{"compound": "o-HfO₂", "space_group": "Pca2₁, orthorhombic", "system": "nitrogen-carbon pair (N(O)–C(O)), charge 0, spin 1/2, on the O site with 4 Hf at a mean 2.18 Å and the O site with 4 Hf at a mean 2.18 Å, about C1 symmetry, nucleus: Hf with 6 O at 2.02 to 2.25 Å and 1 N at 2.53 Å, 3.6 Å from the atom with the most spin", "method": "r²SCAN on HSE06 geometries", "remark": "the electron may be partly the host's own; the isotropic part lacks core polarization", "isotropic hyperfine coupling constant of ¹⁷⁷Hf [MHz]": 30.6, "axial part (A∥ − A_iso)/2 of the ¹⁷⁷Hf hyperfine tensor [MHz]": 2.59}
{"compound": "ordered Hf₀.₅Zr₀.₅O₂", "space_group": "Pc, monoclinic", "system": "tantalum-carbon pair (Ta(Hf)–C(O)), polar orthorhombic phase, Hf and Zr in alternate (001) planes, charge 0, spin 1/2, on the O site with 2 Hf and 1 Zr at a mean 2.11 Å, about C1 symmetry, nucleus: Hf with 6 O at 2.05 to 2.25 Å and 1 C at 2.23 Å, 2.23 Å from the atom with the most spin", "method": "DD-PBE0 on HSE06 geometries", "remark": "hardly checked against measurements for such a metal; this charge is never the stable one; the isotropic part lacks core polarization", "isotropic hyperfine coupling constant of ¹⁷⁷Hf [MHz]": -11.1, "axial part (A∥ − A_iso)/2 of the ¹⁷⁷Hf hyperfine tensor [MHz]": 0.62}